formula; system; theory; remark; result
amorphous 1:1:2 indium-gallium-zinc oxide; "In atom (neighbours O at 2.08, 2.11, 2.14, 2.15 and 2.23 Å; nearest metal Zn at 3.06 Å; 4.76 Å from the defect) at an O vacancy (charge +1; the missing O was bonded to 2 In, 1 Ga and 1 Zn; nearest metals Ga at 1.9 Å, In at 2.1 Å, Zn at 2.5 Å, In at 2.7 Å and Ga at 3.0 Å)"; HSE06 on r2SCAN geometries; "not checked against measurements; a learned potential made the glass; this method's Ga and In couplings were 30 to 70% too small in two measured radicals; the isotropic part lacks core polarization; this form is never the stable one in HSE06"; "isotropic hyperfine interaction with the indium-115 nucleus 141 MHz; principal hyperfine parameter A_ii of ¹¹⁵In (smallest in magnitude) 136 MHz; intermediate-magnitude principal value of the ¹¹⁵In hyperfine tensor 136 MHz; principal hyperfine parameter A_ii of ¹¹⁵In (largest in magnitude) 150 MHz"
amorphous In-Ga-Zn oxide (In:Ga:Zn = 1:2:1); "In atom (neighbours O at 2.05, 2.24, 2.26, 2.29 and 2.57 Å; nearest metal Ga at 2.90 Å; 1.96 Å from the defect) with the most spin in its sphere at an O vacancy (charge +1; the missing O was bonded to 3 In; nearest metals In at 2.0 Å, In at 2.2 Å, In at 2.8 Å, Ga at 3.3 Å and Ga at 3.9 Å)"; LAK on r2SCAN geometries; "not checked against measurements; a learned potential made the glass; the isotropic part lacks core polarization; this form is never the stable one in HSE06"; "isotropic hyperfine interaction with the indium-115 nucleus 2821 MHz; principal hyperfine parameter A_ii of ¹¹⁵In (smallest in magnitude) 2750 MHz; intermediate-magnitude principal value of the ¹¹⁵In hyperfine tensor 2757 MHz; principal hyperfine parameter A_ii of ¹¹⁵In (largest in magnitude) 2955 MHz"
amorphous 2:1:2 indium-gallium-zinc oxide; "In atom (neighbours O at 2.06, 2.15, 2.19, 2.19, 2.33 and 2.60 Å; nearest metal Ga at 3.02 Å; 4.52 Å from the defect) at an O vacancy (charge +1; the missing O was bonded to 3 In and 1 Ga; nearest metals Ga at 1.8 Å, In at 2.4 Å, In at 2.4 Å, In at 2.5 Å and Ga at 3.6 Å)"; LAK on r2SCAN geometries; "not checked against measurements; a learned potential made the glass; the isotropic part lacks core polarization; this form is never the stable one in HSE06"; "isotropic hyperfine interaction with the indium-115 nucleus 82.0 MHz; principal hyperfine parameter A_ii of ¹¹⁵In (smallest in magnitude) 80.0 MHz; intermediate-magnitude principal value of the ¹¹⁵In hyperfine tensor 81.0 MHz; principal hyperfine parameter A_ii of ¹¹⁵In (largest in magnitude) 83.0 MHz"
amorphous In-Zn oxide (In:Zn = 1:1); "In atom (neighbours O at 2.03, 2.09, 2.12, 2.18 and 2.32 Å; nearest metal Zn at 3.11 Å; 3.28 Å from the defect) at interstitial H (charge 0; as H on metal; nearest metals Zn at 1.7 Å, Zn at 1.8 Å, In at 2.4 Å, Zn at 3.2 Å and In at 3.3 Å)"; r2SCAN meta-GGA; "a learned potential made the glass; the structure isn't a minimum in HSE06; this method's Ga and In couplings were 30 to 70% too small in two measured radicals; the isotropic part lacks core polarization; this form is never the stable one in HSE06"; "isotropic hyperfine interaction with the indium-115 nucleus -41.5 MHz; principal hyperfine parameter A_ii of ¹¹⁵In (smallest in magnitude) -40.0 MHz; intermediate-magnitude principal value of the ¹¹⁵In hyperfine tensor -41.3 MHz; principal hyperfine parameter A_ii of ¹¹⁵In (largest in magnitude) -43.3 MHz"
amorphous InGaO_x (In/Ga = 2/1); "In atom (neighbours O at 2.09, 2.10, 2.11, 2.17 and 2.21 Å; nearest metal Ga at 3.07 Å; 2.34 Å from the defect) at an O vacancy (charge +1; the missing O was bonded to 4 In; nearest metals In at 1.9 Å, In at 2.1 Å, In at 2.3 Å, In at 2.5 Å and Ga at 3.4 Å)"; r2SCAN meta-GGA; "not checked against measurements; a learned potential made the glass; it may ionize in a larger cell; this method's Ga and In couplings were 30 to 70% too small in two measured radicals; the isotropic part lacks core polarization; this form is never the stable one in HSE06"; "isotropic hyperfine interaction with the indium-115 nucleus 286 MHz; principal hyperfine parameter A_ii of ¹¹⁵In (smallest in magnitude) 276 MHz; intermediate-magnitude principal value of the ¹¹⁵In hyperfine tensor 278 MHz; principal hyperfine parameter A_ii of ¹¹⁵In (largest in magnitude) 304 MHz"
amorphous 3:2:1 indium-gallium-zinc oxide; "In atom (neighbours O at 2.12, 2.14, 2.15 and 2.19 Å; nearest metal Zn at 3.10 Å; 2.06 Å from the defect) with the most spin in its sphere at an O vacancy (charge +1; the missing O was bonded to 3 In; nearest metals In at 2.1 Å, In at 2.2 Å, In at 2.3 Å, Ga at 3.0 Å and Ga at 3.4 Å)"; HSE06 on r2SCAN geometries; "not checked against measurements; a learned potential made the glass; it may ionize in a larger cell; this method's Ga and In couplings were 30 to 70% too small in two measured radicals; the isotropic part lacks core polarization; this form is never the stable one in HSE06"; "isotropic hyperfine interaction with the indium-115 nucleus 2658 MHz; principal hyperfine parameter A_ii of ¹¹⁵In (smallest in magnitude) 2587 MHz; intermediate-magnitude principal value of the ¹¹⁵In hyperfine tensor 2589 MHz; principal hyperfine parameter A_ii of ¹¹⁵In (largest in magnitude) 2797 MHz"
amorphous In-Ga-Zn oxide (In:Ga:Zn = 2:1:3); "In atom (neighbours O at 2.08, 2.09, 2.15, 2.20 and 2.32 Å; nearest metal Zn at 2.99 Å; 4.6 Å from the defect) at an O vacancy (charge +1; the missing O was bonded to 2 In and 2 Zn; nearest metals In at 1.8 Å, Zn at 1.8 Å, Zn at 2.4 Å, In at 2.4 Å and Zn at 3.7 Å)"; r2SCAN meta-GGA; "not checked against measurements; a learned potential made the glass; it may ionize in a larger cell; this method's Ga and In couplings were 30 to 70% too small in two measured radicals; the isotropic part lacks core polarization; this form is never the stable one in HSE06"; "isotropic hyperfine interaction with the indium-115 nucleus 152 MHz; principal hyperfine parameter A_ii of ¹¹⁵In (smallest in magnitude) 150 MHz; intermediate-magnitude principal value of the ¹¹⁵In hyperfine tensor 150 MHz; principal hyperfine parameter A_ii of ¹¹⁵In (largest in magnitude) 157 MHz"
InGaZnO4 quenched into the amorphous state at 3 K ps⁻¹; "In atom (neighbours O at 2.06, 2.10, 2.11 and 2.13 Å; nearest metal Zn at 3.21 Å; 4.26 Å from the defect) at an O vacancy (charge +1; the missing O was bonded to 1 Ga and 2 Zn; nearest metals Ga at 1.5 Å, Zn at 2.0 Å, Zn at 2.0 Å, Ga at 2.9 Å and Ga at 3.0 Å)"; r2SCAN meta-GGA; "not checked against measurements; a learned potential made the glass; this method's Ga and In couplings were 30 to 70% too small in two measured radicals; the isotropic part lacks core polarization; this form is never the stable one in HSE06"; "isotropic hyperfine interaction with the indium-115 nucleus 202 MHz; principal hyperfine parameter A_ii of ¹¹⁵In (smallest in magnitude) 199 MHz; intermediate-magnitude principal value of the ¹¹⁵In hyperfine tensor 199 MHz; principal hyperfine parameter A_ii of ¹¹⁵In (largest in magnitude) 207 MHz"
amorphous In-Ga-Zn oxide (In:Ga:Zn = 1:3:2); "In atom (neighbours O at 2.10, 2.17, 2.23, 2.25, 2.33 and 2.33 Å; nearest metal Zn at 3.27 Å; 5.01 Å from the defect) at an O vacancy (charge +1; the missing O was bonded to 2 Ga and 1 Zn; nearest metals Ga at 1.7 Å, Ga at 1.7 Å, Zn at 2.6 Å, Ga at 3.3 Å and Zn at 3.5 Å)"; r2SCAN meta-GGA; "not checked against measurements; a learned potential made the glass; this method's Ga and In couplings were 30 to 70% too small in two measured radicals; the isotropic part lacks core polarization; this form is never the stable one in HSE06"; "isotropic hyperfine interaction with the indium-115 nucleus 93.6 MHz; principal hyperfine parameter A_ii of ¹¹⁵In (smallest in magnitude) 91.1 MHz; intermediate-magnitude principal value of the ¹¹⁵In hyperfine tensor 91.5 MHz; principal hyperfine parameter A_ii of ¹¹⁵In (largest in magnitude) 98.3 MHz"
amorphous InZnO_x (In/Zn = 2/1); "In atom (neighbours O at 2.12, 2.14, 2.15 and 2.23 Å; nearest metal Zn at 3.12 Å; 2.04 Å from the defect) with the most spin in its sphere at an O vacancy (charge +1; the missing O was bonded to 2 In and 1 Zn; nearest metals Zn at 2.0 Å, In at 2.0 Å, In at 2.0 Å, In at 3.6 Å and Zn at 3.6 Å)"; HSE06 on r2SCAN geometries; "not checked against measurements; a learned potential made the glass; the structure isn't a minimum in HSE06; it may ionize in a larger cell; this method's Ga and In couplings were 30 to 70% too small in two measured radicals; the isotropic part lacks core polarization; this form is never the stable one in HSE06"; "isotropic hyperfine interaction with the indium-115 nucleus 4328 MHz; principal hyperfine parameter A_ii of ¹¹⁵In (smallest in magnitude) 4233 MHz; intermediate-magnitude principal value of the ¹¹⁵In hyperfine tensor 4237 MHz; principal hyperfine parameter A_ii of ¹¹⁵In (largest in magnitude) 4513 MHz"
amorphous In2O3; "In atom (neighbours O at 2.10, 2.14, 2.20, 2.21 and 2.32 Å; nearest metal In at 3.25 Å; 4.85 Å from the defect) at an O vacancy (charge +1; the missing O was bonded to 4 In; nearest metals In at 1.9 Å, In at 2.2 Å, In at 2.2 Å, In at 2.7 Å and In at 4.0 Å)"; LAK on r2SCAN geometries; "not checked against measurements; a learned potential made the glass; it may ionize in a larger cell; the isotropic part lacks core polarization; this form is never the stable one in HSE06"; "isotropic hyperfine interaction with the indium-115 nucleus 76.0 MHz; principal hyperfine parameter A_ii of ¹¹⁵In (smallest in magnitude) 73.0 MHz; intermediate-magnitude principal value of the ¹¹⁵In hyperfine tensor 74.0 MHz; principal hyperfine parameter A_ii of ¹¹⁵In (largest in magnitude) 80.0 MHz"
amorphous InGaO_x (In/Ga = 1/2); metal with the most spin at an O vacancy (charge +1); HSE06 on r2SCAN geometries; "not checked against measurements; a learned potential made the glass; this method's Ga and In couplings were 30 to 70% too small in two measured radicals; the isotropic part lacks core polarization; such forms are almost never the stable ones; some sites may ionize in a larger cell"; "isotropic ¹¹⁵In hyperfine coupling (mean over 6 sites where that is In) 3813 MHz; isotropic part of the ¹¹⁵In hyperfine tensor (lowest across 6 sites where the atom concerned is In) 1784 MHz; ¹¹⁵In isotropic hyperfine constant A_iso (highest of the 6 sites at which that atom is In) 6527 MHz; scatter (1σ) of the isotropic ¹¹⁵In hyperfine coupling (over 6 sites where that is In) 1830 MHz; isotropic ⁶⁹Ga hyperfine coupling (mean over 19 sites where that is Ga) 1906 MHz; isotropic ⁶⁹Ga hyperfine coupling (lowest of 19 sites where that is Ga) 941 MHz"
amorphous 3:1:2 indium-gallium-zinc oxide; "In atom (neighbours O at 2.08, 2.08, 2.14, 2.18 and 2.30 Å; H at 2.44 Å; nearest metal In at 3.05 Å; 2.44 Å from the defect) at interstitial H (charge 0; as H on metal; nearest metals Zn at 1.9 Å, In at 2.1 Å, In at 2.4 Å, Zn at 2.8 Å and In at 3.3 Å)"; r2SCAN meta-GGA; "a learned potential made the glass; the structure isn't a minimum in HSE06; this method's Ga and In couplings were 30 to 70% too small in two measured radicals; the isotropic part lacks core polarization; this form is never the stable one in HSE06"; "isotropic hyperfine interaction with the indium-115 nucleus -88.0 MHz; principal hyperfine parameter A_ii of ¹¹⁵In (smallest in magnitude) -81.0 MHz; intermediate-magnitude principal value of the ¹¹⁵In hyperfine tensor -90.0 MHz; principal hyperfine parameter A_ii of ¹¹⁵In (largest in magnitude) -92.0 MHz"
amorphous 5:1:3 indium-gallium-zinc oxide; "In atom (neighbours O at 2.13, 2.13, 2.17, 2.23, 2.30 and 2.51 Å; nearest metal In at 3.16 Å; 5.2 Å from the defect) at an O vacancy (charge +1; the missing O was bonded to 4 In; nearest metals In at 2.0 Å, In at 2.4 Å, In at 2.6 Å, In at 2.6 Å and Zn at 3.3 Å)"; HSE06 on r2SCAN geometries; "not checked against measurements; a learned potential made the glass; it may ionize in a larger cell; this method's Ga and In couplings were 30 to 70% too small in two measured radicals; the isotropic part lacks core polarization"; "isotropic hyperfine interaction with the indium-115 nucleus 104 MHz; principal hyperfine parameter A_ii of ¹¹⁵In (smallest in magnitude) 103 MHz; intermediate-magnitude principal value of the ¹¹⁵In hyperfine tensor 103 MHz; principal hyperfine parameter A_ii of ¹¹⁵In (largest in magnitude) 108 MHz"
amorphous 1:3:6 indium-gallium-zinc oxide; "In atom (neighbours O at 2.17, 2.17, 2.19, 2.21, 2.21 and 2.25 Å; nearest metal Zn at 2.96 Å; 7.25 Å from the defect) at an O vacancy (charge +1; the missing O was bonded to 2 Ga and 1 Zn; nearest metals Ga at 1.8 Å, Zn at 2.2 Å, Ga at 2.3 Å, Zn at 3.1 Å and Ga at 3.1 Å)"; LAK on r2SCAN geometries; "not checked against measurements; a learned potential made the glass; it may ionize in a larger cell; the isotropic part lacks core polarization; this form is never the stable one in HSE06"; "isotropic hyperfine interaction with the indium-115 nucleus 28.8 MHz; principal hyperfine parameter A_ii of ¹¹⁵In (smallest in magnitude) 28.7 MHz; intermediate-magnitude principal value of the ¹¹⁵In hyperfine tensor 28.9 MHz; principal hyperfine parameter A_ii of ¹¹⁵In (largest in magnitude) 28.9 MHz"
amorphous InZnO_x (In/Zn = 5/1); "In atom (neighbours O at 2.06, 2.09, 2.13, 2.16 and 2.35 Å; nearest metal In at 3.24 Å; 2.16 Å from the defect) at an O vacancy (charge +1; the missing O was bonded to 3 In; nearest metals In at 1.8 Å, In at 2.0 Å, In at 2.2 Å, In at 3.6 Å and In at 3.6 Å)"; r2SCAN meta-GGA; "not checked against measurements; a learned potential made the glass; this method's Ga and In couplings were 30 to 70% too small in two measured radicals; the isotropic part lacks core polarization; this form is never the stable one in HSE06"; "isotropic hyperfine interaction with the indium-115 nucleus -28.2 MHz; principal hyperfine parameter A_ii of ¹¹⁵In (smallest in magnitude) 0.9 MHz; intermediate-magnitude principal value of the ¹¹⁵In hyperfine tensor -40.3 MHz; principal hyperfine parameter A_ii of ¹¹⁵In (largest in magnitude) -45.0 MHz"
amorphous InGaO_x (In/Ga = 1/1); "In atom (neighbours O at 2.05, 2.09, 2.12 and 2.17 Å; nearest metal Ga at 3.00 Å; 2.14 Å from the defect) with the most spin in its sphere at an O vacancy (charge +1; the missing O was bonded to 3 In and 1 Ga; nearest metals Ga at 2.1 Å, In at 2.1 Å, In at 2.3 Å, In at 2.5 Å and Ga at 3.3 Å)"; r2SCAN meta-GGA; "not checked against measurements; a learned potential made the glass; this method's Ga and In couplings were 30 to 70% too small in two measured radicals; the isotropic part lacks core polarization; this form is never the stable one in HSE06"; "isotropic hyperfine interaction with the indium-115 nucleus 2239 MHz; principal hyperfine parameter A_ii of ¹¹⁵In (smallest in magnitude) 2163 MHz; intermediate-magnitude principal value of the ¹¹⁵In hyperfine tensor 2170 MHz; principal hyperfine parameter A_ii of ¹¹⁵In (largest in magnitude) 2383 MHz"
amorphous In-Ga-Zn oxide (In:Ga:Zn = 5:1:6); "In atom (neighbours O at 2.07, 2.09, 2.13, 2.21 and 2.39 Å; nearest metal In at 3.27 Å; 2.24 Å from the defect) at an O vacancy (charge +1; the missing O was bonded to 4 In; nearest metals In at 1.7 Å, In at 2.2 Å, In at 2.3 Å, In at 2.4 Å and Zn at 3.7 Å)"; LAK on r2SCAN geometries; "not checked against measurements; a learned potential made the glass; it may ionize in a larger cell; the isotropic part lacks core polarization; this form is never the stable one in HSE06"; "isotropic hyperfine interaction with the indium-115 nucleus 337 MHz; principal hyperfine parameter A_ii of ¹¹⁵In (smallest in magnitude) 329 MHz; intermediate-magnitude principal value of the ¹¹⁵In hyperfine tensor 331 MHz; principal hyperfine parameter A_ii of ¹¹⁵In (largest in magnitude) 350 MHz"
amorphous 2:3:1 indium-gallium-zinc oxide; "In atom (neighbours O at 2.06, 2.10, 2.20, 2.20, 2.45 and 2.48 Å; nearest metal Ga at 3.01 Å; 5.13 Å from the defect) at an O vacancy (charge +1; the missing O was bonded to 1 In and 2 Ga; nearest metals Ga at 1.8 Å, In at 2.3 Å, Ga at 2.6 Å, Ga at 3.4 Å and Ga at 3.8 Å)"; HSE06 on r2SCAN geometries; "not checked against measurements; a learned potential made the glass; this method's Ga and In couplings were 30 to 70% too small in two measured radicals; the isotropic part lacks core polarization; this form is never the stable one in HSE06"; "isotropic hyperfine interaction with the indium-115 nucleus 66.4 MHz; principal hyperfine parameter A_ii of ¹¹⁵In (smallest in magnitude) 64.3 MHz; intermediate-magnitude principal value of the ¹¹⁵In hyperfine tensor 64.6 MHz; principal hyperfine parameter A_ii of ¹¹⁵In (largest in magnitude) 70.4 MHz"
amorphous InGaO_x (In/Ga = 3/1); "In atom (neighbours O at 2.10, 2.13, 2.14, 2.27, 2.28 and 2.29 Å; nearest metal In at 3.12 Å; 4.3 Å from the defect) at an O vacancy (charge +1; the missing O was bonded to 1 In and 2 Ga; nearest metals Ga at 1.7 Å, Ga at 2.2 Å, In at 2.2 Å, In at 3.2 Å and Ga at 3.2 Å)"; HSE06 on r2SCAN geometries; "not checked against measurements; a learned potential made the glass; this method's Ga and In couplings were 30 to 70% too small in two measured radicals; the isotropic part lacks core polarization; this form is never the stable one in HSE06"; "isotropic hyperfine interaction with the indium-115 nucleus 99.0 MHz; principal hyperfine parameter A_ii of ¹¹⁵In (smallest in magnitude) 95.0 MHz; intermediate-magnitude principal value of the ¹¹⁵In hyperfine tensor 96.0 MHz; principal hyperfine parameter A_ii of ¹¹⁵In (largest in magnitude) 108 MHz"
amorphous 4:2:3 indium-gallium-zinc oxide; "In atom (neighbours O at 2.08, 2.10, 2.12, 2.13 and 2.22 Å; nearest metal Zn at 2.97 Å; 4.73 Å from the defect) at an O vacancy (charge +1; the missing O was bonded to 3 In; nearest metals In at 2.1 Å, In at 2.1 Å, In at 2.5 Å, Zn at 2.9 Å and In at 3.3 Å)"; r2SCAN meta-GGA; "not checked against measurements; a learned potential made the glass; it may ionize in a larger cell; this method's Ga and In couplings were 30 to 70% too small in two measured radicals; the isotropic part lacks core polarization; this form is never the stable one in HSE06"; "isotropic hyperfine interaction with the indium-115 nucleus 131 MHz; principal hyperfine parameter A_ii of ¹¹⁵In (smallest in magnitude) 128 MHz; intermediate-magnitude principal value of the ¹¹⁵In hyperfine tensor 128 MHz; principal hyperfine parameter A_ii of ¹¹⁵In (largest in magnitude) 137 MHz"
amorphous 4:1:1 indium-gallium-zinc oxide; "In atom (neighbours O at 2.03, 2.06, 2.10 and 2.14 Å; nearest metal Ga at 3.41 Å; 4.33 Å from the defect) at an O vacancy (charge +1; the missing O was bonded to 4 In; nearest metals In at 1.8 Å, In at 2.1 Å, In at 2.2 Å, In at 2.6 Å and In at 3.6 Å)"; LAK on r2SCAN geometries; "not checked against measurements; a learned potential made the glass; the isotropic part lacks core polarization; this form is never the stable one in HSE06"; "isotropic hyperfine interaction with the indium-115 nucleus 55.9 MHz; principal hyperfine parameter A_ii of ¹¹⁵In (smallest in magnitude) 54.2 MHz; intermediate-magnitude principal value of the ¹¹⁵In hyperfine tensor 54.3 MHz; principal hyperfine parameter A_ii of ¹¹⁵In (largest in magnitude) 59.3 MHz"
amorphous InZnO_x (In/Zn = 1/2); "In atom (neighbours O at 2.11, 2.13, 2.13, 2.19, 2.19 and 2.52 Å; nearest metal Zn at 3.09 Å; 3.36 Å from the defect) at interstitial H (charge 0; as H on metal; nearest metals Zn at 1.7 Å, In at 2.4 Å, Zn at 2.8 Å, In at 2.9 Å and Zn at 3.1 Å)"; HSE06 on r2SCAN geometries; "a learned potential made the glass; the structure isn't a minimum in HSE06; this method's Ga and In couplings were 30 to 70% too small in two measured radicals; the isotropic part lacks core polarization; this form is never the stable one in HSE06"; "isotropic hyperfine interaction with the indium-115 nucleus -34.7 MHz; principal hyperfine parameter A_ii of ¹¹⁵In (smallest in magnitude) -33.8 MHz; intermediate-magnitude principal value of the ¹¹⁵In hyperfine tensor -34.5 MHz; principal hyperfine parameter A_ii of ¹¹⁵In (largest in magnitude) -35.8 MHz"
amorphous 2:1:1 indium-gallium-zinc oxide; "In atom (neighbours O at 2.00, 2.07, 2.12, 2.16 and 2.39 Å; nearest metal In at 3.19 Å; 2.89 Å from the defect) at interstitial H (charge 0; as H on metal; nearest metals Ga at 1.9 Å, Zn at 2.6 Å, Ga at 2.7 Å, Ga at 2.8 Å and In at 2.9 Å)"; HSE06 on r2SCAN geometries; "a learned potential made the glass; this method's Ga and In couplings were 30 to 70% too small in two measured radicals; the isotropic part lacks core polarization; this form is never the stable one in HSE06"; "isotropic hyperfine interaction with the indium-115 nucleus -30.5 MHz; principal hyperfine parameter A_ii of ¹¹⁵In (smallest in magnitude) -30.0 MHz; intermediate-magnitude principal value of the ¹¹⁵In hyperfine tensor -30.6 MHz; principal hyperfine parameter A_ii of ¹¹⁵In (largest in magnitude) -31.0 MHz"